[SevenNet-0 (machine-learned potential)] Sr2HfSnO6 (space group No. 87), -1.5% biaxial strain in the (001) plane: atomic volume = 14 A^3/atom